HSE06//r2SCAN+rVV10 gives the removal of one surface atom as ZnF2(g) on hydroxylated wurtzite ZnO(0001) (5.6 bridging OH/nm²) following adsorption of 3.7 HF/nm² (1.08 nm² surface cell) (remark: not checked against measurements; a rebuilt layer, which a real surface needn't reach; an upper bound; the polar slab has an unscreened field) a removal energy (at the easiest site found, with any ligands taken from the surface) of 3.88 eV. RPBE on rescaled r2SCAN geometries predicts that (111) cleavage through a layer of substitutional Cu on Ag sites in cubic Ag [No. 225] (3.42 Cu atoms/nm² (1 per 4 primitive surface cells), charge-neutral supercell, cleaved between atomic layers 2.37 Å apart) (remark: not checked against measurements) has a relaxed work of separation (both faces together) of 1.216 J/m². DD-r2SCAN predicts that V_Si in β-Si3N4 [No. 176] (minimum-energy configuration at every charge state) (remark: not checked against measurements) has a relaxation volume (charge -1, Fermi level at the valence band top) of -1.4 Å³ and a relaxation volume (charge -1, Fermi level at the conduction band bottom) of -3.6 Å³. r2SCAN predicts that C at the Σ19 (331)[1-10] symmetric tilt grain boundary in fcc Cu (one solute atom per 1.11 nm²) (remark: this method missed its lab check) has a segregation energy from an interstitial site in bulk Cu (negative if bound) (most stable site) of -0.95 eV. rev-vdW-DF2 gives C on B's site beside C on N's site in free-standing monolayer h-BN (remark: such values missed their lab check) a transition level above valence band (+1/0) of -0.43 eV and a transition level relative to the vacuum level (+1/0) of -6.40 eV. rev-vdW-DF2 predicts that the band of the bend of OH bonded to Si (mixed with the motion of the slab's own bonds; the lower in wavenumber of 2 such; one mode per cell) at the reacting site before the step O-H* + O-MoCl4* → (O)2MoCl3* + HCl (earlier: MoCl5 binds at O-H and loses Cl as HCl) on OH-terminated amorphous SiO2 (4.1 OH nm⁻²) (cell area 1.5 nm²) (remark: not checked against measurements; one small patch, and a learned potential made the glass; less sure, as it couples to atoms that were held) has an infrared intensity (per cell, field normal to the surface) of 28 km/mol. ωB97M-V//r2SCAN+rVV10 with a CCSD(T) cluster correction predicts that the etch step (*Si)2(*SiH)SiH + HCl(g) → (*Si)2(*SiH)SiCl + H2(g) (HCl replacing H) on mono-H-terminated Si(100)-(2×1) (one H bonded to each dimer atom) (1.18 nm² surface cell) (remark: r2SCAN+rVV10 missed its lab check on barriers) has an activation barrier (from the adsorbed state) of 1.48 eV, a transition-state energy (relative to the separated reactants) of 1.29 eV, a reverse barrier (from the adsorbed products) of 2.12 eV and an overall barrier (largest rise from any state to a later one, desorption included) of 1.48 eV. ωB97M-V//PBE0-D3(BJ) predicts that the gas-phase reaction BMe2(NHtBu) → BMe2(NH2) + Me2C=CH2 (remark: not checked against measurements) has a reaction enthalpy at 298 K of 56.4 kJ/mol, a Gibbs energy of reaction at 298 K and 1 bar of 4 kJ/mol, a Gibbs energy of reaction at 500 K and 1 bar of -31 kJ/mol and a Gibbs energy of reaction at 700 K and 1 bar of -67 kJ/mol. ωB97M-V/SMD//B3LYP-D4 with no outer waters gives the aqueous species MoO3(C6H4O2)²⁻ (distorted trigonal bipyramidal, singlet, ligand bound by 2 phenolic O; ligand, in any protonation state: catecholate) a lowest Wiberg bond order from Mo to the ligand's phenolic O of 0.38, a highest Wiberg bond order from Mo to the ligand's phenolic O of 0.48 and a Wiberg bond order from Mo to oxo of 1.45. transition-state theory on HSE06-D3(BJ)//r2SCAN+rVV10 gives the reaction O-H* + Hf(NMe2)4 → O-Hf(NMe2)3* + HNMe2 (Hf(NMe2)4 = tetrakis(dimethylamido)hafnium) at a full inhibitor layer of pyrrole (bound by pyrrole + OH* → C4H4N* + H2O; 3.3 per nm²) on a-HfO2 with a surface OH coverage of 6.7 per nm² (A = 1.19 nm², P = 10 Pa) (remark: not checked against measurements; an unconfirmed saddle; one patch of a glass that a learned potential made; with estimated vibrations) a Arrhenius activation energy of the reaction from the adsorbed state (250 °C) of 1.05 eV, a log10 of the rate constant of the reaction from the adsorbed state in s⁻¹ (250 °C) of -2.4, a log10 of the reverse rate constant in s⁻¹ (250 °C) of 10.8 and a log10 of the reaction probability per collision (250 °C) of -12.0. optB86b-vdW on r2SCAN geometries predicts that vacancy-mediated silver diffusion in trigonal W2C [No. 162] (occupying the W lattice site, associated with a missing W atom) (remark: not checked against measurements; activation energies built on it missed their lab check) has a migration barrier (along [001]) of 3.16 eV, a upper bound on the migration barrier (in all three dimensions) of 3.36 eV and a top of the highest hop in which the guest moves (above the lowest guest-vacancy pair) of 2.48 eV. PBE0-D3(BJ) gives the gas-phase reaction Ga(vinyl)Cl2 → GaHCl2 + C2H2 a magnitude of the transition state's imaginary frequency of 820 cm-1, a C-H distance in the transition state (breaking bond) of 1.771 Å, a Ga-C distance in the transition state (breaking bond) of 2.083 Å and a Ga-H distance in the transition state (forming bond) of 1.631 Å. harmonic transition-state theory on RPBE//rev-vdW-DF2 gives dissociation of adsorbed CH into C* and H* on Rh(211) a log10 of the forward rate constant in s⁻¹ (200 °C) of 6.2, a log10 of the forward rate constant in s⁻¹ (300 °C) of 7.5, a log10 of the forward rate constant in s⁻¹ (400 °C) of 8.3 and a log10 of the backward rate constant in s⁻¹ (300 °C, per site at unit coverages) of 5.5. LDA on r2SCAN+rVV10 geometries predicts that a shorted Mo(110)/t-ZrO2(100) (P42/nmc)/Mo(110) capacitor (8 cation planes thick, clamped to the polar phase's lattice, pseudocubic indices, fourfold axis in the plane along the polar phase's long axis, bcc Mo strained to fit the film, abrupt single-domain model) (remark: the same calculation in HSE06 missed its lab check) has an electron barrier (mean of both interfaces) of 0.64 eV and a hole barrier (mean of both interfaces) of 3.37 eV. r2SCAN predicts that an O atom (bonded to 1 In and 3 Zn; 2.79 Å from the defect) at an O vacancy (charge +2; the missing O was bonded to 3 In; nearest metals In at 2.2 Å, In at 2.3 Å, In at 2.4 Å, Zn at 2.8 Å and Ga at 3.4 Å) in amorphous InGaZnO4 cooled from the melt at 3 K/ps (remark: such values missed their lab check; a learned potential made the glass; includes a lasting rearrangement of the glass; the sign means little, as η is near 1) has a quadrupole coupling C_Q of ¹⁷O of 2.78 MHz and a field-gradient asymmetry η of 0.90. r2SCAN gives a Zn atom (bonded to 4 O; 3.19 Å from the defect) at an O vacancy holding one H (charge +1; as H on metal; the missing O was bonded to 1 In and 3 Zn; nearest metals Zn at 1.7 Å, In at 2.2 Å, Zn at 2.4 Å, Zn at 2.5 Å and In at 3.3 Å) in amorphous InZnO_x (In/Zn = 1/1) (remark: such values missed their lab check; a learned potential made the glass) a quadrupole coupling C_Q of ⁶⁷Zn of -15.3 MHz and a field-gradient asymmetry η of 0.60. HSE06 on r2SCAN geometries predicts that a Zn atom (neighbours O at 1.87, 1.94 and 1.95 Å; nearest metal Zn at 2.98 Å; 2.09 Å from the defect) at an O vacancy (charge +1; the missing O was bonded to 1 Ga and 3 Zn; nearest metals Ga at 2.0 Å, Zn at 2.1 Å, Zn at 2.3 Å, Zn at 2.4 Å and Zn at 3.5 Å) in amorphous GaZnO_x (Ga/Zn = 1/2) (remark: not checked against measurements; a learned potential made the glass; the isotropic part lacks core polarization; this form is never the stable one in HSE06) has an isotropic ⁶⁷Zn hyperfine coupling of 42.3 MHz, a principal ⁶⁷Zn hyperfine value (smallest in size) of 37.3 MHz, a principal ⁶⁷Zn hyperfine value (middle in size) of 40.1 MHz and a principal ⁶⁷Zn hyperfine value (largest in size) of 49.5 MHz. r2SCAN predicts that an ordered substitutional alloy with Ga occupying 1/4 of the In sites in InP [No. 216] (neutral In3GaP4 supercell, space group P-43m, (111)[11-2] shear, all other stress components relaxed) has a shortest In-P distance (among the unstrained crystal's neighbours, at the highest stress) of 2.54 Å, a longest In-P distance (among the unstrained crystal's neighbours, at the highest stress) of 2.66 Å, a shortest Ga-P distance (among the unstrained crystal's neighbours, at the highest stress) of 2.37 Å and a longest Ga-P distance (among the unstrained crystal's neighbours, at the highest stress) of 2.45 Å. transition-state theory on rev-vdW-DF2//r2SCAN+rVV10 gives the reaction Ru(chd)(CO)3 → Ru(chd)(CO)2* + CO* (Ru(chd)(CO)3 = tricarbonyl(1,3-cyclohexadiene)ruthenium) at a full inhibitor layer of bis(dimethylamino)dimethylsilane (bound by SiMe2(NMe2)2 → SiC6H17N2* + ½ H2; 1.9 per nm²), less one molecule per cell, on bare Ru(0001) surface (A = 1.57 nm², P = 10 Pa) (remark: not checked against measurements; an unconfirmed saddle; with estimated vibrations) a Arrhenius activation energy of the reaction from the adsorbed state (250 °C) of 0.06 eV, a log10 of the rate constant of the reaction from the adsorbed state in s⁻¹ (250 °C) of 12.5, a log10 of the reverse rate constant in s⁻¹ (250 °C) of 9.7 and a log10 of the forward rate per site in s⁻¹, ignoring the reverse reaction (250 °C) of 4.2. optB88-vdW//rev-vdW-DF2 gives the reaction Mo(N(CH3)2)2* → Mo(CH3NCH2)(N(CH3)2)* + H* on Mo(110) (remark: this method puts whole depositions too far uphill) a reaction energy (each species adsorbed separately) of -0.64 eV. r2SCAN predicts that the Al adatom on Al-terminated D022 Al3Nb(110) (ideal cut, lowest-energy termination) (remark: not checked against measurements) has a Vineyard attempt frequency (across [-110]) of 7.5 THz and a magnitude of the saddle's imaginary frequency (across [-110]) of 1.6 THz. PBEsol ΔSCF on HSE06 geometries predicts that an N atom (bonded to 2 Si at 1.61 to 1.64 Å with an angle of 142°; 2.7 Å from the defect's centre; 3.5 Å into the amorphous Si3N4 from the interface at the Ga face (0001) of GaN) at an N vacancy (charge 0; spin moment 1 μB; 5.1 Å into the amorphous Si3N4 from the interface at the Ga face (0001) of GaN) in a stack of Si3N4/GaN stack with interfaces on the polar GaN faces (remark: atoms' shifts narrowly missed their lab check; one small model of the interface; includes a wider rearrangement of the stack; atoms move off their sites; includes this model's interface dipole) has an initial-state part of the N 1s shift (relative to the mean line inside the GaN without the defect) of -2.29 eV and a final-state (screening) part of the N 1s shift (relative to the mean line inside the GaN without the defect) of 0.50 eV. r2SCAN gives P substituting for Si at the (112)[1-10] symmetric tilt grain boundary in C11b WSi2 (substituting for Si on the boundary plane, one solute atom per 0.82 nm²) (remark: not checked against measurements; the solute relaxes over 1 Å off that site) a segregation energy from a substitutional site in bulk WSi2 (negative if bound) of -0.91 eV. dielectric-dependent r2SCAN hybrid on r2SCAN geometries predicts that nickel interstitial at the As-core 90-degree Shockley partial in cubic GaAs [No. 216] (Burgers vector 1/6⟨112⟩, line along ⟨110⟩, glide plane (111), core structure: glide set, with the double-period reconstruction, one defect per 16.0 Å of line) (remark: the same calculation in r2SCAN missed its lab check in Si; includes the potential of a charged line, which depends on the cell) has a binding energy to the dislocation (positive if they attract, Fermi level at mid-gap, charge -1 at the core and 0 in the bulk) of 1.17 eV. r2SCAN gives Al_i in w-AlN (minimum-energy configuration at every charge state) (remark: not checked against measurements) a relaxation volume (charge +1, Fermi level at the valence band top) of 18.0 Å³, a relaxation volume (charge +1, Fermi level at the conduction band bottom) of 24.8 Å³, a slope of the formation energy with tensile biaxial strain in the (001) plane (charge +1, Fermi level at the valence band top) of -1 meV/%, a slope of the formation energy with tensile strain under uniaxial stress along [100] (charge +1, Fermi level at the valence band top, minimum over orientations) of -47 meV/% and a slope of the formation energy with tensile strain under uniaxial stress along [100] (charge +1, Fermi level at the valence band top, maximum over orientations) of 23 meV/%. LAK + defect scattering theory predicts that Ag_Ta in cubic Ta [No. 229] has a residual resistivity in the dilute limit of 4.91 μΩ cm per at.%. LDA on r2SCAN+rVV10 geometries predicts that a wurtzite Al0.67Sc0.33N(0001) thin-film capacitor with its top and bottom Pt(111) electrodes shorted together (8 cation planes thick, ordered alloy with zigzag chains of the rarer cation, fcc Pt strained to fit the film, abrupt single-domain model, with Si in place of all the outermost cations at its top interface, polarized toward the top interface) (remark: not checked against measurements; an electrode reconstructed) has an out-of-plane electric field in the film (negative if it opposes the polarization) of 3.8 MV/cm. RPBE//r2SCAN+rVV10 gives the reaction O-H* + SiMe3(NMe2) → O-SiMe3* + HNMe2 (first ligand exchange) on hydroxylated In2O3 (bixbyite) (111), 3.4 bridging OH/nm^2 (1.78 nm² surface cell) (remark: not checked against measurements) an adsorption energy before reaction (negative if bound) of 0.03 eV, a reaction energy (from the separated reactants to the separated products) of 0.04 eV, a reaction energy (from the separated reactants to the separated products, at the best site found) of -0.51 eV, a reaction energy (from the separated reactants to the adsorbed products, before desorption) of 0.19 eV and a desorption energy of the gaseous product of -0.16 eV. ωB97X-D3(BJ) predicts that gaseous MgCl(NMe2)⁺ (doublet, cation of: chloro(dimethylamido)magnesium) has a Hirshfeld charge on the Mg atom of 0.86 e, a Hirshfeld charge on the Cl atom of -0.29 e, a Hirshfeld charge on the dimethylamido ligand of 0.42 e, a Hirshfeld spin population on the Mg atom of 0.03, a Hirshfeld spin population on the Cl atom of 0.00 and a Hirshfeld spin population on the dimethylamido ligand of 0.97. HSE06-D3(BJ) on r2SCAN+rVV10 geometries gives one HF molecule on free-standing monolayer 1H-WS2 with two S vacancies, one in each face and as close as they can be (dissociated and chemisorbed) (remark: one such state, which may not be the lowest) a computed gap between the filled and empty levels at Γ (in a periodic sheet of 79 atoms) of 1.23 eV. PBEsol ΔSCF on r2SCAN+rVV10 geometries gives an S atom (in C2H5S; bonded to C, and to 3 Co of the surface) of the adsorbed product of the step EtSH → SEt* + H* (EtSH dissociates at a bond to H) on pristine Co(0001) (coverage = 1.19/nm2) (remark: its lab check passed, but had no case like this; the product may have lower forms) a core-level S 2p3/2 binding energy (from the Fermi level, calibrated to one measured line) of 162.28 eV. ωB97M-V//ωB97X-D3(BJ) gives cleavage of the HfCl2(NH2)–Cl bond in gas-phase HfCl3(NH2) (remark: not checked against measurements) a bond dissociation energy at 0 K of 5.29 eV.